| Formula | Space group | Method | Remark | Result |
|---|---|---|---|---|
| PdHgP₄ | #7 | DFT-PBEsol | - | average volume per atom 18.1 Å³/atom |
| 4H hexagonal elemental silver | - | EAM (force field) | without LO-TO splitting | highest phonon wavenumber at q = 0 (without LO–TO splitting) 166 cm-1 |